r2SCAN predicts that Ti8Nb2CrSb5 (I422) has a bulk modulus of 123 GPa.
r2SCAN predicts that Hf12Sn3MoO32 (C2) has a bulk modulus of 197 GPa.
r2SCAN predicts that NdMn2Ge2 (I4/mmm) has a bulk modulus of 82 GPa.
r2SCAN gives YAg2 (I4/mmm) a bulk modulus of 83 GPa.
r²SCAN+rVV10 predicts that Ti2NbPd (P4/mmm) has a bulk modulus of 157 GPa.
r2SCAN predicts that Y3Ga5O12 (Ia-3d) has a bulk modulus of 176 GPa. Experiment gives Y3Ga5O12 (Ia-3d) a bulk modulus of 175 GPa (garnet, single crystal, from measured elastic constants, Brillouin scattering).
r2SCAN predicts that Hf4Co2In5 (P2/m) has a bulk modulus of 105 GPa.
r2SCAN gives BeGeN2 (C222) a bulk modulus of 211 GPa.
r2SCAN gives Ca7Nb8VF48 (P-1) a bulk modulus of 6 GPa.
r2SCAN predicts that Y2Zn3 (Immm) has a bulk modulus of 70 GPa.
r²SCAN+rVV10 predicts that spinel CuIn5S8 has a bulk modulus of 80 GPa.
r2SCAN predicts that SrNiSn3 (I4mm) has a bulk modulus of 65 GPa.
r²SCAN+rVV10 gives scheelite-type NaReO4 a bulk modulus of 38 GPa.
r2SCAN gives Tl3TaSe4 (I-43m) a bulk modulus of 23 GPa.
r2SCAN predicts that Ruddlesden-Popper Sr2TiO4 (I4/mmm) has a bulk modulus of 139 GPa.
r2SCAN predicts that Tl2Cu2SnS4 (Ibam) has a bulk modulus of 38 GPa.
r²SCAN+rVV10 gives Cu2B2SeS3 (C2) a bulk modulus of 120 GPa.
r²SCAN+rVV10 gives Zn2SiS4 (I-4) a bulk modulus of 57 GPa.
r2SCAN predicts that Ti3VAl2N2 (P3m1) has a bulk modulus of 163 GPa.
r2SCAN gives CdSc2O4 (Fd-3m) a bulk modulus of 156 GPa.
r2SCAN predicts that Na2Mg2C12O12·2H2O (P21/c) has a bulk modulus of 47 GPa.
r2SCAN gives Ba6ZrO8 (Fm-3m) a bulk modulus of 80 GPa.
r2SCAN gives Ni4Ta2O9 (Pbcn) a bulk modulus of 186 GPa.
r²SCAN+rVV10 gives La3AgSiS7 (P6_3) a bulk modulus of 69 GPa.
r²SCAN+rVV10 gives NdGaTe2 (P2_1/m) a bulk modulus of 54 GPa.
r2SCAN gives ScMoN2 (P63/mmc) a bulk modulus of 281 GPa.
r²SCAN+rVV10 gives Sr3La(CN2)2F5 (P1) a bulk modulus of 58 GPa.
r²SCAN+U gives cubic CsFeO2 a bulk modulus of 82 GPa.
r2SCAN gives Sr2Zn5Ga3 (P4mm) a bulk modulus of 59 GPa.
r²SCAN+rVV10 predicts that Mg3Hg12RuS16 (Fmm2) has a bulk modulus of 55 GPa.
r2SCAN gives Ti2NbC3 (Pnma) a bulk modulus of 281 GPa.
r2SCAN predicts that NbMnSi (P-62m) has a bulk modulus of 158 GPa.